Simulation summary

[GGA-PBEsol] Au1 Ba2 Ir1 (#160), +1.2% isotropic strain within the (0001) plane: average Fermi velocity = 2.317 10⁵ m/s, ΔE vs. the undeformed cell = 2.933 meV/atom, average in-plane stress (tensile positive) = 1.179 GPa
[GGA-PBEsol] Ca2 Fe2 N3 Na1 (#9): calculated smallest valence-to-conduction band gap at the same k-point = 0.471 eV
[PBEsol+DMFT] Cd1 Ir3 V2 (#123): highest long-lived on-site d-electron moment in the paramagnetic (PM) phase = 0.341 μB, highest instantaneous on-site magnetic moment of the d electrons = 1.833 μB, mass enhancement m*/m = 1.259
[GGA-PBEsol] CuPt-ordered In2AsSb (R3m): relative energy vs. the P4/nmm polymorph = -110.5 meV/atom
[MGGAC] ordered Sc0.6In0.2Ga0.2N (#44), -3% isotropic strain within the (001) plane: calculated bandgap energy = 1.4 eV
[GGA-PBEsol] 2H-YCuO2 (P63/mmc), +2.4% biaxial strain in the (10-10) plane: calculated smallest valence-to-conduction band gap at the same k-point = 2.586 eV
[TPSS] CaMgCo2Si2 (P-3m1), at 9 GPa: magnetic moment = 0.1 μ_B/atom
[mBEEF] B1 S1 Sb1 (#166): density of states N(E) averaged over approximately EF ± 0.2 eV = 0.130 states/eV per atom
[HSE] As1 Bi1 Ca2 O1 Sr2 (#107): lowest photon energy hν with α ≥ 10 μm⁻¹ = 2.628 eV, power reflection coefficient at 589 nm = 26.93 %, refractive index at 589 nm = 3.139, 589 nm extinction coefficient = 0.228, refractive index at 193 nm = 1.439, 193 nm extinction coefficient = 1.942
[r2SCAN+D3(BJ)] Se6 Sn2 Zr1 (#164): me* = 0.44 m₀
[r²SCAN] NaRhF6 (R-3): formation energy per atom = -2.0 eV per atom
[SCAN] Co1 Ir2 W1 (#38) (remark: doubtful: it includes the strain energy of another functional's geometry): formation energy per atom = -0.3 eV per atom
[GGA-PBEsol] Mn2 Ti1 V6 (#12): Debye temperature (elastic) = 437.8 K
[HISS+SOC] Os1 Pt3 Si4 Y2 (#115), +2.4% (001) biaxial strain, out-of-plane dimension fixed: calculated bandgap energy = 0.0 eV
[GGA-PBEsol] Si1 W2 (#162) (remark: doubtful: two programs disagree under PBEsol): 589 nm extinction coefficient = 2.533
[r²SCAN] Bi1 P1 Tl2 (#122): density of states N(E) averaged over approximately EF ± 0.2 eV = 0.093 states/eV per atom